Computed values

Within transition-state theory on r²SCAN+rVV10, the reaction HfCp(NMe2)3 → C11H22HfN3* + H* (by C-H scission; HfCp(NMe2)3 = (cyclopentadienyl)tris(dimethylamido)hafnium) at a full inhibitor layer of 1,2,4-triazole (bound by triazole → C2H2N3* + ½ H2; 5.4 per nm²) on bare Cu(111) surface (A = 1.48 nm², P = 10 Pa) (remark: not checked against measurements; an unconfirmed saddle; the inhibitors move aside, over an unknown barrier; with estimated vibrations) is found to have a Arrhenius activation energy of the reaction from the adsorbed state (250 °C) of 1.30 eV, a log10 of the prefactor of the reaction from the adsorbed state in s⁻¹ (250 °C) of 13.1, a log10 of the rate constant of the reaction from the adsorbed state in s⁻¹ (250 °C) of 0.6, a log10 of the reverse rate constant in s⁻¹ (250 °C) of -1.6 and a log10 of the reaction probability per collision (250 °C) of -5.7.
The reaction O-H* + Hf(NO3)4 → O-Hf(NO3)3* + HNO3 on amorphous HfO2 with 6.7 OH per nm² (1.19 nm² cell, gas at 10 Pa) was studied in transition-state theory on optB88-vdW//r²SCAN+rVV10 (remark: r2SCAN+rVV10 missed its lab check on sticking probabilities; a lower, reacted state exists; one patch of a glass that a learned potential made), where its Arrhenius activation energy of the reaction from the adsorbed state (250 °C) equals 0.89 eV, its log10 of the rate constant of the reaction from the adsorbed state in s⁻¹ (250 °C) equals 4.5, its log10 of the reverse rate constant in s⁻¹ (250 °C) equals 9.9 and its log10 of the reaction probability per collision (250 °C) equals 0.0.
The reaction O-H* + Ru(dmpd)2 → O-Ru(dmpd)* + Hdmpd (Ru(dmpd)2 = bis(2,4-dimethylpentadienyl)ruthenium) at a full inhibitor layer of (dimethylamino)trimethylsilane (bound by SiMe3(NMe2) + H* → SiC3H9* + C2H7N; 0.7 per nm²) on methylated amorphous SiO₂ with 2.8 × 10¹⁴ Si-CH₃/cm² and 1.4 × 10¹⁴ OH/cm² (SiOCH model) (A = 1.45 nm², P = 10 Pa) was studied in transition-state theory on optB88-vdW//r²SCAN+rVV10 (remark: not checked against measurements; one patch of a glass that a learned potential made; the slab may have a lower form; with estimated vibrations), where its Arrhenius activation energy of the reaction from the adsorbed state (250 °C) equals 1.38 eV, its log10 of the rate constant of the reaction from the adsorbed state in s⁻¹ (250 °C) equals 0.6, its log10 of the reverse rate constant in s⁻¹ (250 °C) equals 7.0, its Arrhenius activation energy of desorption of the gaseous product (250 °C) equals 1.03 eV, its log10 of the rate constant of desorption of the gaseous product in s⁻¹ (250 °C) equals 10.0 and its log10 of the reaction probability per collision (250 °C) equals -10.7.
The reaction Mo(PhEt)2 → C16H19Mo* + H* (by C-H scission; Mo(PhEt)2 = bis(ethylbenzene)molybdenum) at a full inhibitor layer of (dimethylamino)trimethylsilane (bound by SiMe3(NMe2) → SiC5H14N* + ½ H2; 2.0 per nm²), less one molecule per cell, on bare Mo(110) (1.54 nm² cell, gas at 10 Pa) was studied in transition-state theory on optB88-vdW//r²SCAN+rVV10 (remark: not checked against measurements; with estimated vibrations), where its Arrhenius activation energy of the reaction from the adsorbed state (250 °C) equals 0.16 eV, its log10 of the rate constant of the reaction from the adsorbed state in s⁻¹ (250 °C) equals 11.5 and its log10 of the reverse rate constant in s⁻¹ (250 °C) equals 9.6.
Within transition-state theory on optB88-vdW//r²SCAN+rVV10, the reaction O-H* + Mo(NtBu)2(NMe2)2 → O-Mo(NtBu)2(NMe2)* + HNMe2 (Mo(NtBu)2(NMe2)2 = bis(tert-butylimido)bis(dimethylamido)molybdenum) at a full inhibitor layer of acetylacetone (enol) (bound by Hacac + OH* → C5H7O2* + H2O; 3.6 per nm²) on amorphous Al₂O₃ with 7.2 OH per 100 Å² of surface (A = 1.11 nm², P = 10 Pa) (remark: not checked against measurements; a surface atom is drawn up, over an unknown barrier; an unconfirmed saddle; crowded by its periodic images; one patch of a glass that a learned potential made; the slab has a lower form; with estimated vibrations) is found to have a Arrhenius activation energy of the reaction from the adsorbed state (250 °C) of 1.44 eV and a log10 of the rate constant of the reaction from the adsorbed state in s⁻¹ (250 °C) of -3.8.
Within transition-state theory on r²SCAN+rVV10, the reaction Ru(tmm)(CO)3 → Ru(tmm)(CO)2* + CO* (Ru(tmm)(CO)3 = tricarbonyl(trimethylenemethane)ruthenium) at a full inhibitor layer of pyridine (bound by pyridine → C5H4N* + ½ H2; 4.5 per nm²) on TiN (100), bare (A = 1.78 nm², P = 10 Pa) (remark: not checked against measurements; an unconfirmed saddle; its electronic state is in doubt; the top may be a constrained point on the way into the layer; with estimated vibrations) is found to have a Arrhenius activation energy of the reaction from the adsorbed state (250 °C) of 1.76 eV, a log10 of the prefactor of the reaction from the adsorbed state in s⁻¹ (250 °C) of 11.3, a log10 of the rate constant of the reaction from the adsorbed state in s⁻¹ (250 °C) of -5.6, a log10 of the reverse rate constant in s⁻¹ (250 °C) of 7.5 and a log10 of the forward rate per site in s⁻¹, ignoring the reverse reaction (250 °C) of -16.1.
Within transition-state theory on optB88-vdW//r²SCAN+rVV10, the reaction Hf(NMe2)4 → C8H23HfN4* + H* (by C-H scission; Hf(NMe2)4 = tetrakis(dimethylamido)hafnium) on bare W(110) (1.13 nm² cell, gas at 10 Pa) (remark: r2SCAN+rVV10 missed its lab check on sticking probabilities) is found to have a Arrhenius activation energy of the reaction from the adsorbed state (250 °C) of 0.33 eV, a log10 of the rate constant of the reaction from the adsorbed state in s⁻¹ (250 °C) of 10.1, a log10 of the reverse rate constant in s⁻¹ (250 °C) of 2.7 and a log10 of the reaction probability per collision (250 °C) of 0.0.
The reaction N-H* + MoO2Cl2 → N-MoO2Cl* + HCl at a full inhibitor layer of acetic acid (bound by AcOH + NH2* → C2H3O2* + NH3; 4.3 per nm²), less one molecule per cell, on a-Si₃N₄ with 4.3 NH₂/nm² and 4.3 NH/nm² (A = 1.16 nm², P = 10 Pa) was studied in transition-state theory on rev-vdW-DF2//r²SCAN+rVV10 (remark: not checked against measurements; its edge-sharing tetrahedra may be unusually reactive; one patch of a glass that a learned potential made; the slab has a lower form; with estimated vibrations), where its Arrhenius activation energy of the reaction from the adsorbed state (400 °C) equals 1.14 eV, its log10 of the rate constant of the reaction from the adsorbed state in s⁻¹ (400 °C) equals 4.7, its log10 of the reverse rate constant in s⁻¹ (400 °C) equals 10.2, its Arrhenius activation energy of desorption of the gaseous product (400 °C) equals 0.33 eV, its log10 of the rate constant of desorption of the gaseous product in s⁻¹ (400 °C) equals 12.9 and its log10 of the reaction probability per collision (400 °C) equals -5.1.
Within transition-state theory on optB88-vdW//r²SCAN+rVV10, the reaction [CH3O3S]* + HfCl4 → Cl* + [CH3O3S]HfCl3* at a full inhibitor layer of methanesulfonic acid (bound by MeSO3H → CH3SO3* + ½ H2; 5.7 per nm²) on bare Ru(0001) surface (A = 1.57 nm², P = 10 Pa) (remark: not checked against measurements; from a constrained structure, not a true saddle; the top may be a constrained point on the way into the layer; with estimated vibrations) is found to have a Arrhenius activation energy of the reaction from the adsorbed state (250 °C) of 1.48 eV, a log10 of the rate constant of the reaction from the adsorbed state in s⁻¹ (250 °C) of -1.6, a log10 of the reverse rate constant in s⁻¹ (250 °C) of 3.0 and a log10 of the forward rate per site in s⁻¹, ignoring the reverse reaction (250 °C) of -1.7.